{"formula": "Fe2O3", "sg": "C2", "case": "share: 12", "xc": "HSE06 with 12% exact exchange", "Eg (HSE06, α = 12%) [eV]": 1.23, "experiment": "Fe2O3 (hematite, R-3c): band gap = 2.2 eV"}